Na6CdGe2 (C2/m), (010) surface plane, 5.2 Å film by r2SCAN meta-GGA → workfunction 2.30 eV
Ag2Cu3 (I4/mmm), (001) surface plane, 8.7 Å film by r2SCAN meta-GGA (remark: doubtful) → workfunction 4.32 eV
Pt2In3 (P-3m1), tin substitutional on indium (11-fold site), 1 in 18 by MACE-MPA-0 (machine-learned potential) → substitution energy 0.17 eV
La2Pd4BiSb3 (P-4m2), neutral Pd-on-Sb antisite (5-fold site), 30-atom cell, from the pure elements by HSE06 hybrid DFT (remark: doubtful: it includes the strain energy of another functional's geometry) → formation energy E_f 2.18 eV
La4Y2Sb3P (Amm2) by PET-OMAD-S (machine-learned potential) → modulus of rigidity (Hill average) 28.26 GPa, isotropic Young's modulus in the Voigt–Reuss–Hill (VRH) scheme 72.90 GPa, maximum phonon frequency at Γ (simulation cell) 215.8 cm^-1, ΔE_mix vs. P4/mbm La2YSb2 and P4/mbm La2YP2 9.890 meV per atom, Poisson's ratio (Voigt–Reuss–Hill average) 0.290, polycrystalline longitudinal sound velocity 3.844 km/s
CaHfCu4Al2 (P-6m2), neutral vacant hafnium site, 32-atom cell, from the pure elements by DFT (PBEsol) (remark: doubtful) → formation energy E_f 2.32 eV
La2YIn3Te6 (C2/m), (010) surface plane, 13.3 Å film by r2SCAN meta-GGA → valence band maximum below the vacuum level 3.77 eV
Zr3Ti5N8 (F222), P substituting for N (site 2 of 5), 1 in 16 by optB86b-vdW → near-Fermi-level density of states (DOS, window half-width ≈ 0.4 eV) 0.435 states/eV per atom
CsInBiH (P3m1), (11-20) surface plane, 9.5 Å film by LAK → theoretical Eg^dir 1.173 eV
SrAu2In (P63/mmc), (10-10) surface, 4.1 Å film by r²SCAN+SOC → workfunction 3.28 eV
Nb6CuAsP (P-6) by MACE-MPA-0 (machine-learned potential) → volume 16.2 Å³ per atom
CaCl2 (calcium dichloride), thin film exposing the (101) face, about 14 Å thick, with F for the outermost Cl by optB88-vdW → theoretical band gap Eg 5.21 eV
CaAlSiN3 (calcium aluminum silicon nitride) (P2_1) by PET-OMAD-S (machine-learned potential) → modulus of rigidity (Hill average) 90.80 GPa, isotropic Young's modulus in the Voigt–Reuss–Hill (VRH) scheme 231.3 GPa, Poisson's ratio (Voigt–Reuss–Hill average) 0.274, polycrystalline longitudinal sound velocity 9.473 km/s, transverse sound velocity vt of the polycrystalline aggregate 5.285 km/s, Debye temperature from elastic wave velocities 772.2 K
Ba2AuCuAs2 (P-6m2) by HSE06 hybrid DFT → near-Fermi-level density of states (DOS, window half-width ≈ 0.4 eV) 0.057 states/eV per atom
B2 PdCu (Pm-3m), Pt substituting for Cu, 3.12% Pt by r2SCAN meta-GGA → lattice parameter a 2.985 angstrom, mean distance between the dopant and its 8 nearest neighbours 2.649 angstrom, change in cell volume per atom 0.605 %
BaPtCu (P-6m2), neutral platinum-on-copper antisite, 24-atom cell by DFT (PBEsol) → near-Fermi-level density of states (DOS, window half-width ≈ 0.4 eV) 0.436 states/eV per atom
ScNi2Ag (P4/mmm) by DFT (PBEsol) → near-Fermi-level density of states (DOS, window half-width ≈ 0.4 eV) 0.423 states/eV per atom, modulus of rigidity (Hill average) 63.76 GPa, isotropic Young's modulus in the Voigt–Reuss–Hill (VRH) scheme 167.1 GPa, C11 222.2 GPa, C12 93.20 GPa, C13 120.6 GPa
Y8IrZn2 (P-1) by r2SCAN meta-GGA → near-Fermi-level density of states (DOS, window half-width ≈ 0.4 eV) 0.770 states/eV per atom
Ta2Mo2SSe6I (Cm), middle pair by HSE03 (remark: doubtful: the average over energy may be far from the value at the Fermi level itself, and can even change the other way) → near-Fermi-level density of states (DOS, window half-width ≈ 0.4 eV) 0.302 states/eV per atom
Ca2Pd6Sb (C2/m) by r2SCAN meta-GGA → near-Fermi-level density of states (DOS, window half-width ≈ 0.4 eV) 0.449 states/eV per atom
SrLa2 (P-3m1), (10-10) surface plane, 9.8 Å film by r2SCAN meta-GGA → average nearest-neighbor distance 3.638 angstrom, film thickness t from the outermost nuclear positions 8.076 angstrom, shortest interatomic distance 3.486 angstrom
PtGaAl4 (I4_1/amd) by r²SCAN+SOC → near-Fermi-level density of states (DOS, window half-width ≈ 0.4 eV) 0.212 states/eV per atom
TaV5C4, (100) film, about 12 Å thick (on the ordered crystal's own axes) by HSE06 hybrid DFT → workfunction 4.48 eV
double perovskite Ca2CoTeO6, (010) surface plane, 5.6 Å film by HSE06 hybrid DFT → largest single-site spin moment (m_max) 2.822 μ_B
Sr2Ga3Al (P-6m2) by r2SCAN meta-GGA → lattice parameter a 4.349 angstrom, unit-cell edge length c 9.597 angstrom
CaGa4O7 (C2/c), tin substitutional on gallium (site 1 of 2), 1 in 8 by HLE16 → theoretical maximum gap around the Fermi energy 3.382 eV, theoretical energy of the lowest unoccupied state relative to the highest occupied state 0.000 eV
Ta2TiW3Mo10 (Pmmm) by rev-vdW-DF2 (remark: doubtful: it includes the strain energy of another functional's geometry) → ΔE_mix vs. P42/mmc TaW2Mo5 and P42/mmc TaTi2Mo5 -26.15 meV per atom
YTl2InBr6 (R3), cadmium substitutional on indium, 1 in 4 by DFT (PBEsol) (remark: doubtful: the moment doesn't fit the electron count, so bands are partly filled on this k-mesh) → total spin moment ms of the cell 0.750 μ_B, largest single-site spin moment (m_max) 0.315 μ_B
Ge7Si4C3 (Cm) by r²SCAN+rVV10 → near-Fermi-level density of states (DOS, window half-width ≈ 0.4 eV) 0.078 states/eV per atom
CoCuAl3 (R3m) by DFT (PBEsol) → K0 113 GPa
Ag7Cu3 (P4/mmm), (110) surface plane, 6.0 Å film by optB88-vdW → workfunction 4.49 eV
perovskite manganese(II) titanate, (001) surface plane, 10.2 Å film by SOGGA (remark: not the ground state; doubtful: it includes the strain energy of another functional's geometry) → surface energy γ 1.08 J/m^2